Computed values

DFT (PBEsol) run on Ni2Si [Pnma, orthorhombic], randomly placed Si vacancies, 3.1 defects per 100 lattice sites, i.e. 9% of the Si sublattice finished: shortest distance from Si to the nearest Si = 2.94 Å, shortest distance from Si to the nearest Ni = 2.23 Å, shortest distance from Ni to the nearest Ni = 2.41 Å
DFT (PBEsol) run on Ta2Si in the amorphous state, quenched from the melt (remark: a learned potential made the glass) finished: shortest distance from Si to the nearest Si = 2.29 Å, shortest distance from Si to the nearest Ta = 2.43 Å, shortest distance from Ta to the nearest Ta = 2.54 Å
DFT (PBEsol) run on PdSi [Pnma, orthorhombic], randomly placed Si vacancies, 6.2 defects per 100 lattice sites, i.e. 12% of the Si sublattice (remark: a cell changed shape, which a film might not allow) finished: shortest distance from Si to the nearest Si = 2.53 Å, shortest distance from Si to the nearest Pd = 2.33 Å, shortest distance from Pd to the nearest Pd = 2.79 Å
DFT (PBEsol) run on CTa [Fm-3m, cubic], randomly placed Si atoms on Ta sites, 2.9 defects per 100 lattice sites, i.e. 6% of the Ta sublattice finished: shortest distance from Si to the nearest Si = 2.93 Å, shortest distance from Si to the nearest Ta = 3.06 Å, shortest distance from Si to the nearest C = 2.01 Å, shortest distance from Ta to the nearest Ta = 3.07 Å, shortest distance from Ta to the nearest C = 2.18 Å, shortest distance from C to the nearest C = 2.85 Å
DFT (PBEsol) run on PtSi [Pnma, orthorhombic], randomly placed Pt atoms on Si sites, 3.0 defects per 100 lattice sites, i.e. 6% of the Si sublattice (remark: the perfect host distorts too) finished: shortest distance from Si to the nearest Si = 2.72 Å, shortest distance from Si to the nearest Pt = 2.31 Å, shortest distance from Pt to the nearest Pt = 2.63 Å
DFT (PBEsol) run on Ru [P6_3/mmc, hexagonal], randomly placed Si atoms on Ru sites, defect-to-lattice-site ratio 12.0:100 finished: shortest distance from Si to the nearest Si = 2.67 Å, shortest distance from Si to the nearest Ru = 2.36 Å, shortest distance from Ru to the nearest Ru = 2.54 Å
DFT (PBEsol) run on Pt2Si [I4/mmm, tetragonal], randomly placed Si vacancies, 6.1 defects per 100 lattice sites, i.e. 18% of the Si sublattice (remark: even the perfect host changes shape in PBEsol, so it may not keep this structure) finished: shortest distance from Si to the nearest Si = 3.74 Å, shortest distance from Si to the nearest Pt = 2.35 Å, shortest distance from Pt to the nearest Pt = 2.59 Å
DFT (PBEsol) run on V3Si [Pm-3n], randomly placed V vacancies, 6.2 per 100 lattice sites, or 8% of the V sites finished: shortest distance from Si to the nearest Si = 3.82 Å, shortest distance from Si to the nearest V = 2.46 Å, shortest distance from V to the nearest V = 2.23 Å
DFT (PBEsol) run on Ni3Si [Pm-3m, cubic], randomly placed Si atoms on Ni sites, 5.8 defects per 100 lattice sites, i.e. 8% of the Ni sublattice finished: shortest distance from Si to the nearest Si = 2.46 Å, shortest distance from Si to the nearest Ni = 2.26 Å, shortest distance from Ni to the nearest Ni = 2.38 Å
DFT (PBEsol) run on TiSi in the amorphous state, quenched from the melt (remark: a learned potential made the glass) finished: shortest distance from Si to the nearest Si = 2.27 Å, shortest distance from Si to the nearest Ti = 2.36 Å, shortest distance from Ti to the nearest Ti = 2.56 Å
DFT (PBEsol) run on Ti [P6_3/mmc, hexagonal], randomly placed Si atoms on Ti sites, defect-to-lattice-site ratio 12.0:100 finished: shortest distance from Si to the nearest Si = 2.55 Å, shortest distance from Si to the nearest Ti = 2.58 Å, shortest distance from Ti to the nearest Ti = 2.61 Å
DFT (PBEsol) run on CTi [Fm-3m, cubic], randomly placed Si atoms on Ti sites, 5.8 defects per 100 lattice sites, i.e. 12% of the Ti sublattice finished: shortest distance from Si to the nearest Si = 2.99 Å, shortest distance from Si to the nearest Ti = 2.96 Å, shortest distance from Si to the nearest C = 2.01 Å, shortest distance from Ti to the nearest Ti = 2.98 Å, shortest distance from Ti to the nearest C = 2.11 Å, shortest distance from C to the nearest C = 2.80 Å
DFT (PBEsol) run on Mo3Si [Pm-3n, cubic], randomly placed Si vacancies, 6.2 defects per 100 lattice sites, i.e. 25% of the Si sublattice finished: shortest distance from Si to the nearest Si = 4.09 Å, shortest distance from Si to the nearest Mo = 2.66 Å, shortest distance from Mo to the nearest Mo = 2.31 Å
DFT (PBEsol) run on NZr [Fm-3m, cubic], randomly placed Si atoms on Zr sites, 2.9 defects per 100 lattice sites, i.e. 6% of the Zr sublattice finished: shortest distance from Si to the nearest Si = 2.85 Å, shortest distance from Si to the nearest Zr = 2.97 Å, shortest distance from Si to the nearest N = 1.80 Å, shortest distance from Zr to the nearest Zr = 3.14 Å, shortest distance from Zr to the nearest N = 2.21 Å, shortest distance from N to the nearest N = 2.77 Å
DFT (PBEsol) run on Pd2Si [P-62m, hexagonal], randomly placed Si atoms on Pd sites, 5.8 defects per 100 lattice sites, i.e. 9% of the Pd sublattice (remark: many defects may have changed form on relaxing; a cell changed shape, which a film might not allow) finished: shortest distance from Si to the nearest Si = 2.32 Å, shortest distance from Si to the nearest Pd = 2.33 Å, shortest distance from Pd to the nearest Pd = 2.71 Å
DFT (PBEsol) run on Ta60Si15N25 in the amorphous state, quenched from the melt (remark: a learned potential made the glass) finished: shortest distance from Si to the nearest Si = 2.27 Å, shortest distance from Si to the nearest N = 2.35 Å, shortest distance from Si to the nearest Ta = 2.47 Å, shortest distance from N to the nearest N = 2.50 Å, shortest distance from N to the nearest Ta = 1.94 Å, shortest distance from Ta to the nearest Ta = 2.58 Å
DFT (PBEsol) run on Ir [Fm-3m, cubic], randomly placed Si atoms on Ir sites, defect-to-lattice-site ratio 5.8:100 finished: shortest distance from Si to the nearest Si = 2.91 Å, shortest distance from Si to the nearest Ir = 2.47 Å, shortest distance from Ir to the nearest Ir = 2.61 Å